| crystal | symmetry | functional | remark | formation energy [eV per atom] |
|---|---|---|---|---|
| cubic SnLiCo₂ | Fm3̄m | r2SCAN+rVV10 | - | 0.1 |
| Cd4SSe2Te | C2/m | r2SCAN+SOC | doubtful: it includes the strain energy of another functional's geometry | -0.6 |
| monoclinic HgCdC₄N₄Se₂S₂ | C2 | r2SCAN meta-GGA | - | 0.2 |
| cubic WNb₃ | Fm3̄m | HSE06 hybrid DFT | - | 0.0 |